| Crystal | Symmetry | System | Method | Calculated electronic band gap [eV] | experiment |
|---|---|---|---|---|---|
| B3 MgSe | - | - | GW (G₀W₀@PBEsol) | 4.05 | band gap 4.0 eV (zincblende) |
| stannite Cu2CoSiS4 | - | external pressure of 10 GPa | LDA | 0.00 | - |
| NbSi2C3 | P3m1, #156 | -3.6% biaxial strain in (11-20), no Poisson relaxation | MS2 | 0.00 | - |
| NaNO3 | R32 | +2.25% shear strain between [1-100] and [0001] | GGA-PBEsol | 2.83 | - |
| Sc3Co2Ge3 | Cmcm, #63 | (001) biaxial strain, ε = +1% | GGA-PBEsol | 0.00 | - |
| elpasolite Cs2KInF6 | Fm-3m, #225 | [110], [001] shear strain component = +3% | HSE06@PBE | 7.60 | - |
| defect chalcopyrite HgGa2Se4 | - | -3% biaxial strain in (110), no Poisson relaxation | GGA-PBEsol | 0.89 | unstrained HgGa2Se4 (I-4): band gap 1.95 eV (single crystal, photoelectric measurements) |
| Rb2MnF4 | I4/mmm, #139 | - | LDA | 1.98 | - |